{"compound": "Ta₂NbWC₄(110)", "space_group": "P4mm", "system": "4.4 Å thick film", "method": "DFT-PBEsol", "surface energy [J/m2]": 1.77}
{"compound": "In₂AuCoSb₂(112̄0)", "space_group": "R3̄m", "system": "8.9 Å thick film", "method": "DFT-PBEsol", "surface energy [J/m2]": 0.79}
{"compound": "IrAl₃(100)", "space_group": "Pnma", "system": "10.6 Å thick film", "method": "DFT-PBEsol", "surface energy [J/m2]": 2.14}
{"compound": "Mg₂AgGaSe₄(100)", "space_group": "I4̄2m", "system": "6.0 Å thick film", "method": "PET-OMat-S (machine-learned potential)", "surface energy [J/m2]": 0.57}
{"compound": "Y3Cu2Al", "space_group": "P4/mmm", "system": "(110) surface, 7.3 Å film", "method": "DFT-r2SCAN", "surface energy [J/m2]": 1.20}
{"compound": "Y₆In₂C(111)", "space_group": "Fm3̄m", "system": "16.8 Å thick film", "method": "DFT-PBEsol", "surface energy [J/m2]": 1.08}
{"compound": "ScPd₇As₂(100)", "space_group": "I4/mmm", "system": "4.0 Å thick film", "method": "DFT-PBEsol", "surface energy [J/m2]": 1.47}
{"compound": "Rb₂CaCl₂I₂(100)", "space_group": "I4/mmm", "system": "10.6 Å thick film", "method": "HSEsol", "remark": "doubtful: it includes the strain energy of another functional's geometry", "surface energy [J/m2]": 0.19}
{"compound": "Mg₂Zn₃SSe₄(010)", "space_group": "Cm", "system": "4.0 Å thick film", "method": "r2SCAN+SOC", "remark": "doubtful: it includes the strain energy of another functional's geometry", "surface energy [J/m2]": 0.40}
{"compound": "Cs₂PbBrI₃(100)", "space_group": "Immm", "system": "8.8 Å thick film", "method": "MS0", "remark": "doubtful: it includes the strain energy of another functional's geometry", "surface energy [J/m2]": 0.13}
{"compound": "MgCoAs", "space_group": "Pnma", "system": "(010) surface, 9.8 Å film", "method": "DFT (LDA)", "remark": "doubtful: it includes the strain energy of another functional's geometry", "surface energy [J/m2]": 1.38}
{"compound": "CoPd(101̄1)", "space_group": "R3̄m", "system": "9.1 Å thick film", "method": "DFT-PBEsol", "surface energy [J/m2]": 1.89}
{"compound": "CoCu₄Al₅(100)", "space_group": "C2/m", "system": "15.0 Å thick film", "method": "DFT-PBEsol", "surface energy [J/m2]": 1.84}
{"compound": "ScMnPt2", "space_group": "I4/mmm", "system": "(100) surface, 4.1 Å film", "method": "DFT-r2SCAN", "surface energy [J/m2]": 1.59}
{"compound": "cadmium(II) telluride(101)", "space_group": "P4₂/mnm", "system": "11.9 Å thick film", "method": "PET-MAD-S 1.6 (machine-learned potential)", "surface energy [J/m2]": 0.28}
{"compound": "AuAsO4", "space_group": "I-4", "system": "(100) surface, 15.1 Å film", "method": "HSEsol+SOC", "remark": "doubtful: it includes the strain energy of another functional's geometry", "surface energy [J/m2]": 0.41}
{"compound": "β-TaNO", "space_group": "P21/c", "system": "(100) surface, 9.8 Å film", "method": "SevenNet-l3i5 (machine-learned potential)", "surface energy [J/m2]": 1.23}
{"compound": "BaSiTe₃(100)", "space_group": "P1̄", "system": "16.9 Å thick film", "method": "DFT-PBEsol", "surface energy [J/m2]": 0.13}
{"compound": "BaSrPdGa", "space_group": "R3m", "system": "(11-20) surface, 6.7 Å film", "method": "rev-vdW-DF2", "remark": "doubtful: it includes the strain energy of another functional's geometry", "surface energy [J/m2]": 0.62}
{"compound": "Ta3Nb4", "space_group": "I4/mmm", "system": "(110) surface, 7.0 Å film", "method": "DFT-HSE06", "remark": "doubtful: it includes the strain energy of another functional's geometry", "surface energy [J/m2]": 2.40}
{"compound": "TiNbGe₂Si₂(100)", "space_group": "C2", "system": "8.5 Å thick film", "method": "DFT-r2SCAN", "surface energy [J/m2]": 1.73}
{"compound": "CuSbSe(010)", "space_group": "Pnma", "system": "4.1 Å thick film", "method": "DFT-r2SCAN", "surface energy [J/m2]": 0.37}
{"compound": "CaAl₂Te₄(100)", "space_group": "I422", "system": "16.0 Å thick film", "method": "DFT-PBEsol", "surface energy [J/m2]": 0.19}
{"compound": "CaY₂Ru(110)", "space_group": "P4/mmm", "system": "12.0 Å thick film", "method": "DFT-PBEsol", "surface energy [J/m2]": 0.97}
{"compound": "NiTi(001)", "space_group": "P2₁/m", "system": "18.6 Å thick film", "method": "r2SCAN+rVV10", "remark": "doubtful: it includes the strain energy of another functional's geometry", "surface energy [J/m2]": 2.11}
{"compound": "OsRuP₄(110)", "space_group": "P2/m", "system": "12.6 Å thick film", "method": "DFT-HSE06", "remark": "doubtful: it includes the strain energy of another functional's geometry", "surface energy [J/m2]": 1.89}
{"compound": "VNi₅(100)", "space_group": "Cmmm", "system": "3.5 Å thick film", "method": "PET-OMat-S (machine-learned potential)", "surface energy [J/m2]": 2.49}
{"compound": "In3Al2PSb4", "space_group": "Cm", "system": "(010) surface, 6.6 Å film", "method": "DFT (LDA)", "remark": "doubtful: it includes the strain energy of another functional's geometry", "surface energy [J/m2]": 0.64}
{"compound": "BaAg₂HfSe₄(001)", "space_group": "I222", "system": "4.2 Å thick film", "method": "DFT-PBEsol", "surface energy [J/m2]": 0.26}
{"compound": "Ir₄InSe₈(001)", "space_group": "F4̄3m", "system": "15.9 Å thick film", "method": "DFT-PBEsol", "surface energy [J/m2]": 0.49}
{"compound": "YScSe₂(112̄0)", "space_group": "R3m", "system": "9.6 Å thick film", "method": "PET-OMat-S (machine-learned potential)", "surface energy [J/m2]": 0.83}
{"compound": "KTl₂Br₃(010)", "space_group": "Immm", "system": "13.1 Å thick film", "method": "DFT-r2SCAN", "surface energy [J/m2]": 0.10}